DFT-HSE06 gives InCu2SnBi (C2/m) a formation energy from the elements of 0.06 eV/atom.